With r²SCAN, we obtain for the neutral Ni vacancy (V(Ni)) in nickel boride Ni2B (space group I4/mcm) (24-site supercell, μ_Ni at the Ni-rich limit) (remark: doubtful: it includes the strain energy of another functional's geometry) a formation energy of 1.74 eV.
Calculations on neutral Ge on the Si site (Ge(Si)) in SnGe4Si (space group P3m1) (24-atom supercell, elemental reference states) with optB86b-vdW (remark: doubtful: it includes the strain energy of another functional's geometry) yield a formation energy of -0.11 eV.
Calculations on neutral Te on the Cd site (Te(Cd)) in cadmium tin telluride CdSn2Te3 (space group P-3m1) (24-atom supercell, elemental reference states) with PET-OMAD-S (machine-learned potential) yield a formation energy of 0.96 eV.
Calculations on a neutral As self-interstitial (As(i)) in Al3Ga3As4Bi2 (space group Cm) (48-atom supercell, elemental reference states) with MACE-MPA-0 (machine-learned potential) yield a formation energy of 1.44 eV.